First-principles data

At the the study of a defect (r2SCAN+rVV10, against HSE06's band edges) level, interstitial H in Cu2TiSe3 in C2/m shows a defect formation energy at mid-gap under the most favorable growth conditions of 1.69 eV.
According to r2SCAN meta-GGA, the (105) surface plane of tetragonal calcium disilicide has an electron work function of 4.05 eV.
At the HSE06 hybrid DFT level, Al2SeO6 in Pnnm shows a heat of formation of -1.96 eV atom⁻¹.
According to HSEsol, Be7ZnSn8Sb16 in I-4 has a D<sub>calc</sub> of 5.69 g cm⁻³ and a decomposition energy ΔE<sub>d</sub> (compound minus competing phases) of 3 meV atom⁻¹.
At the r2SCAN+rVV10 level, Sc6In3O2 in I4/mmm shows an average volume per atom of 20.0 Å3/atom.
At the r2SCAN+rVV10 level, KLaTe<sub>2</sub> in R-3m shows a heat of formation of -1.75 eV atom⁻¹.
According to r2SCAN+rVV10, Sn2SbTe4 in C2/m has a rigidity modulus of 13 GPa and an elastic modulus of 36 GPa.
At the r2SCAN+U level, denningite-type CuMnO<sub>10</sub>Te<sub>4</sub> shows a heat of formation of -1.27 eV atom⁻¹.